Simulation summary

cubic La₂TmMg in Fm3̄m; PBE; average volume per atom: 32 Å³/atom